Crystal, Case, Theory, Remark, Core-level Ga 2p binding-energy shift (relative to its element's mean in the defect-free film) [eV]
amorphous InGaZnO₄ (a-InGaZnO₄), "Ga atom (neighbours O at 1.86, 1.88, 1.95, 2.01 and 2.02 Å; nearest metal Zn at 2.79 Å; 2.38 Å from the defect) at an O vacancy (charge +2; the missing O was bonded to 1 In, 2 Ga and 1 Zn; nearest metals In at 2.3 Å, Zn at 2.3 Å, Ga at 2.4 Å, Ga at 2.7 Å and Ga at 2.9 Å)", r²SCAN ΔSCF, "not checked against measurements; a learned potential made the glass; includes a lasting rearrangement of the glass; without the cell's charged background, about 0.2 eV higher per unit of positive charge", -0.11